## Pd3Ni4 (R-3m), Li substituting for Pd (next to 3 Ni and 9 Pd), 8.33% Li
GGA-PBE results
unit-cell edge length a: 2.644 angstrom
cell parameter along the c axis: 44.66 angstrom
average distance from the dopant site to its 12 nearest neighbors: 2.682 angstrom
lattice volume change on a per-atom basis: -1.075 %